Calculated properties

* hexagonal Ga2CuMg6 (space group P-62m): MS1 energy of formation -0.13 eV/atom
* triclinic C4H12F4O2Te2Sn2 (space group P-1): rVV10 energy of formation -0.75 eV/atom
* cubic cesium hexafluorostannate (Cs2SnF6) (space group Fm-3m): TM (remark: doubtful: it includes the strain energy of another functional's geometry) energy of formation -2.86 eV/atom
* monoclinic Mn6PdFe2 (space group C2/m): DFT-PBEsol (remark: not the ground state; doubtful) energy of formation 0.05 eV/atom